First-principles data

[r2SCAN+rVV10] hydroxylated monoclinic HfO2(-111), with 2.3 terminal OH and 2.3 bridging OH per nm², reaction O-H* + O-ZnEt* → (O)2Zn* + C2H6 (later ligand exchange; following O-H* + ZnEt2 → O-ZnEt* + C2H6; the grafted Zn is bonded to one O and one OH of the surface), 1.31 nm² cell: d(H–C) at the TS (bond formed) = 1.38 Å, R(O-H) in the transition-state geometry, bond broken = 1.32 Å, R(Zn-C) in the transition-state geometry, bond broken = 2.15 Å, lower bound on ν_imag at the transition state = 1393 cm^-1
[r2SCAN+rVV10] Sc+W co-substituted HfO2 with the tetragonal P42/nmc structure (cation-site fractions: 6.25% Sc, 3.12% W), fully relaxed Hf29Sc2WO64 supercell, one special quasi-random structure: Sc effective coordination number = 6.4, average bond distance of Sc to its bonded neighbors = 2.156 Å, Hf effective coordination number = 6.6, average bond distance of Hf to its bonded neighbors = 2.136 Å, W effective coordination number = 4.3, average bond distance of W to its bonded neighbors = 1.838 Å
[ωB97X-D3(BJ) (ωB97X-V for some structures)] prereaction complex for gas-phase formation of RuH(C6H6)I from Ru(C6H6) and HI by oxidative addition (OA), S = 1: entropy change from the isolated reactants at 298 K and 1 bar = -103.0 J/(mol K)
[PBE0-D3(BJ)] gas-phase reaction InMe2Cl + NH3 → InMeCl(NH2) + CH4: transition-state imaginary wavenumber (magnitude) = 1548 cm^-1, internuclear distance of the partially broken N-H bond in the activated complex = 1.346 Å, internuclear distance of the partially broken In-C bond in the activated complex = 2.439 Å, interatomic distance between carbon and hydrogen in the transition state, for the bond that forms = 1.407 Å, interatomic distance between indium and nitrogen in the transition state, for the bond that forms = 2.166 Å